When tetragonal CsRb$_2$TcO$_4$ [#121] is calculated with MACE-MPA-0 (machine-learned potential), the elastic constant C44 is 5.93 GPa, the highest zone-centre vibration of the computed cell is 725.9 cm⁻¹, the Poisson's ratio (Hill average) is 0.376, the longitudinal speed of sound in a polycrystal is 2.714 km/s, the transverse speed of sound in a polycrystal is 1.209 km/s and the elastic Debye temperature is 142.5 K.
When tetragonal Ti$_4$CoZn$_3$ [#123] is calculated with PET-OMat-S (machine-learned potential), the elastic constant C44 is 45.25 GPa, the Poisson's ratio (Hill average) is 0.375, the longitudinal speed of sound in a polycrystal is 5.135 km/s, the transverse speed of sound in a polycrystal is 2.299 km/s and the elastic Debye temperature is 313.3 K.
We ran SevenNet-0 (machine-learned potential) on tetragonal ScTi$_2$Co$_3$ [#123] and found that its elastic constant C44 is 25.71 GPa, its Poisson's ratio (Hill average) is 0.406, its longitudinal speed of sound in a polycrystal is 5.325 km/s, its transverse speed of sound in a polycrystal is 2.115 km/s and its elastic Debye temperature is 296.8 K.
When tetragonal ordered BeGe$_{0.5}$Si$_{0.5}$P$_2$ [#82] is calculated with MACE-MPA-0+D3(BJ) (machine-learned potential), the elastic constant C44 is 74.57 GPa, the Poisson's ratio (Hill average) is 0.270, the longitudinal speed of sound in a polycrystal is 7.514 km/s, the transverse speed of sound in a polycrystal is 4.221 km/s and the elastic Debye temperature is 548.6 K.